Computed values

According to PBE, rhombohedral Cs2H6SnO6 in R-3, rhombohedral has a Hill-averaged shear modulus GH of 4.75 GPa, a Hill-averaged Young's modulus of 13.19 GPa, an elastic modulus C11 of 29.39 GPa, an elastic modulus C12 of 14.02 GPa, an elastic modulus C13 of 17.70 GPa and an elastic modulus C33 of 20.58 GPa.